{"compound": "Ru(CH3)Cp(CO)2 adsorbed on Ru(0001) precovered with 6.3 CH3 per nm²", "system": "1.59 nm² cell", "method": "RPBE//rev-vdW-DF2", "remark": "the same calculation in rev-vdW-DF2 missed its lab check on clean surfaces; the layer rearranges into a higher form than its reference, and a lower one may exist; the search may have missed a lower arrangement of the layer", "surface binding energy of the adsorbate, Eb (negative if bound) [eV]": 1.75}
{"compound": "(V_O + F) near the interface of amorphous SiO2 with overlying orthorhombic Hf0.5Zr0.5O2(100)", "system": "0.3 Å into the orthorhombic Hf0.5Zr0.5O2 from interface 2", "method": "hybrid DFT (HSE06)", "remark": "one site in one model; the defect moves or rebonds away from this site; includes a wider rearrangement of the stack; not checked against measurements", "reaction energy of passivation, atoms exchanged with F2 molecules (negative if exothermic), EF at gap center of orthorhombic Hf0.5Zr0.5O2 [eV]": -3.67, "passivation reaction energy (negative if exothermic) from HF, releasing 1/2 H2 (Fermi level at mid-gap of orthorhombic Hf0.5Zr0.5O2) [eV]": -0.76}